{"formula": "TiTaH7As4O18", "sg": "P1", "xc": "r2SCAN meta-GGA", "density [g/cm³]": 3.99}
{"formula": "MgAl2Cl6", "sg": "R-3", "xc": "r2SCAN+rVV10", "density [g/cm³]": 2.06, "cohesive energy [eV/atom]": 3.67}
{"formula": "Ti2CSe", "sg": "P63/mmc", "xc": "r2SCAN meta-GGA", "density [g/cm³]": 5.78, "energy above competing phases [meV/atom]": -73, "cohesive energy [eV/atom]": 6.10, "states at Fermi level [per eV per atom]": 0.28}
{"formula": "LiV2TcO9", "sg": "P4/n", "xc": "r2SCAN meta-GGA", "density [g/cm³]": 3.20, "energy above competing phases [meV/atom]": 36, "cohesive energy [eV/atom]": 5.41}
{"formula": "Ba5SrC12O12N12", "sg": "P-1", "xc": "r2SCAN+rVV10", "density [g/cm³]": 3.82, "energy above competing phases [meV/atom]": -3, "cohesive energy [eV/atom]": 6.11}
{"formula": "anti-Ruddlesden-Popper Sr4Sb2O", "sg": "I4/mmm", "xc": "r2SCAN+rVV10", "density [g/cm³]": 4.79, "energy above competing phases [meV/atom]": -78, "cohesive energy [eV/atom]": 4.16}
{"formula": "ThCu2", "sg": "P6/mmm", "xc": "r2SCAN meta-GGA", "density [g/cm³]": 10.36, "energy above competing phases [meV/atom]": -31, "cohesive energy [eV/atom]": 4.76, "states at Fermi level [per eV per atom]": 0.61}
{"formula": "NaCdF3", "sg": "Cmcm", "xc": "r2SCAN meta-GGA", "density [g/cm³]": 4.75, "energy above competing phases [meV/atom]": 42, "cohesive energy [eV/atom]": 3.59}
{"formula": "Re2BeB", "sg": "Cmcm", "xc": "r2SCAN meta-GGA", "density [g/cm³]": 15.18, "cohesive energy [eV/atom]": 6.45, "states at Fermi level [per eV per atom]": 0.37}
{"formula": "KP8", "sg": "P1", "xc": "r2SCAN meta-GGA", "density [g/cm³]": 1.91, "energy above competing phases [meV/atom]": 18, "cohesive energy [eV/atom]": 3.31}
{"formula": "GePS", "sg": "C2", "xc": "r2SCAN+rVV10", "density [g/cm³]": 3.24, "energy above competing phases [meV/atom]": 9, "cohesive energy [eV/atom]": 3.78}
{"formula": "AgIrS2", "sg": "R3m", "xc": "r2SCAN meta-GGA", "density [g/cm³]": 8.17, "cohesive energy [eV/atom]": 4.31}
{"formula": "Ag2Sn", "sg": "Cmcm", "xc": "r2SCAN meta-GGA", "density [g/cm³]": 9.34, "energy above competing phases [meV/atom]": 81, "cohesive energy [eV/atom]": 2.92, "states at Fermi level [per eV per atom]": 0.30}
{"formula": "Ac2Th2O6Te", "sg": "I4/mmm", "xc": "r2SCAN meta-GGA", "density [g/cm³]": 9.13, "energy above competing phases [meV/atom]": 35, "cohesive energy [eV/atom]": 7.22}
{"formula": "full-Heusler Fe2MnSi", "xc": "r2SCAN meta-GGA", "density [g/cm³]": 7.49, "cohesive energy [eV/atom]": 4.49, "states at Fermi level [per eV per atom]": 0.58}
{"formula": "chalcopyrite zinc silicon phosphide", "sg": "I-42d", "xc": "r2SCAN+rVV10", "density [g/cm³]": 3.44, "cohesive energy [eV/atom]": 3.79, "measured": "density = 3.35 g/cm³ (chalcopyrite, pycnometric)"}
{"formula": "ZnGeP2O7", "sg": "P3", "xc": "r2SCAN meta-GGA", "density [g/cm³]": 2.92, "energy above competing phases [meV/atom]": 84, "cohesive energy [eV/atom]": 4.91}
{"formula": "stannous tungstate (SnWO4)", "sg": "P213", "xc": "r2SCAN meta-GGA", "density [g/cm³]": 6.11, "energy above competing phases [meV/atom]": 28, "cohesive energy [eV/atom]": 5.76}
{"formula": "SnBrF", "sg": "P21", "xc": "r2SCAN+rVV10", "density [g/cm³]": 5.20, "energy above competing phases [meV/atom]": 8, "cohesive energy [eV/atom]": 3.59}
{"formula": "orthorhombic Ti3Sn", "xc": "r2SCAN meta-GGA", "density [g/cm³]": 6.04, "states at Fermi level [per eV per atom]": 0.68, "measured": "Ti3Sn (P63/mmc): density = 6 g/cm³"}
{"formula": "SrLaTl2", "sg": "Fm-3m", "xc": "DFT (PBE)", "density [g/cm³]": 7.97, "energy above competing phases [meV/atom]": 24, "cohesive energy [eV/atom]": 2.87, "states at Fermi level [per eV per atom]": 0.93}
{"formula": "Bi2GaReO8", "sg": "Amm2", "xc": "r2SCAN meta-GGA", "density [g/cm³]": 6.89, "energy above competing phases [meV/atom]": 70, "cohesive energy [eV/atom]": 4.74}
{"formula": "BaSr3Pt2", "sg": "P-4m2", "xc": "r2SCAN+rVV10", "density [g/cm³]": 6.50, "energy above competing phases [meV/atom]": 14, "cohesive energy [eV/atom]": 4.04, "states at Fermi level [per eV per atom]": 0.16}
{"formula": "cesium tin tribromide (CsSnBr3)", "sg": "R-3c", "xc": "r2SCAN+rVV10", "density [g/cm³]": 4.27, "cohesive energy [eV/atom]": 3.09}
{"formula": "cadmium chloride hydroxide (Cd(OH)Cl)", "sg": "P63mc", "xc": "r2SCAN+D4", "density [g/cm³]": 4.61, "energy above competing phases [meV/atom]": -32}
{"formula": "Na6SnAs", "sg": "P321", "xc": "r2SCAN meta-GGA", "density [g/cm³]": 2.49, "energy above competing phases [meV/atom]": 39, "cohesive energy [eV/atom]": 1.92, "states at Fermi level [per eV per atom]": 0.29}
{"formula": "BaRhP", "sg": "P213", "xc": "r2SCAN meta-GGA", "density [g/cm³]": 6.56, "energy above competing phases [meV/atom]": -122, "cohesive energy [eV/atom]": 4.75, "states at Fermi level [per eV per atom]": 0.27}
{"formula": "ZrHg6Zn", "sg": "Fm-3m", "xc": "r2SCAN meta-GGA", "density [g/cm³]": 12.95, "energy above competing phases [meV/atom]": 145, "cohesive energy [eV/atom]": 1.20, "states at Fermi level [per eV per atom]": 0.62}
{"formula": "NaSn2(AsO4)3", "sg": "R-3c", "xc": "r2SCAN+rVV10", "density [g/cm³]": 4.25, "energy above competing phases [meV/atom]": 11, "cohesive energy [eV/atom]": 4.48}
{"formula": "shandite-type Ni3In2Se2", "xc": "r2SCAN meta-GGA", "density [g/cm³]": 7.80, "energy above competing phases [meV/atom]": 27, "cohesive energy [eV/atom]": 3.76, "states at Fermi level [per eV per atom]": 0.53}
{"formula": "Ti3MoC4", "sg": "Pmmm", "xc": "DFT (PBE)", "density [g/cm³]": 5.87, "energy above competing phases [meV/atom]": 5, "cohesive energy [eV/atom]": 7.35, "states at Fermi level [per eV per atom]": 0.37}
{"formula": "Zr5Sn2N3", "sg": "R-3m", "xc": "r2SCAN+rVV10", "density [g/cm³]": 7.62, "energy above competing phases [meV/atom]": 41, "cohesive energy [eV/atom]": 6.55, "states at Fermi level [per eV per atom]": 0.33}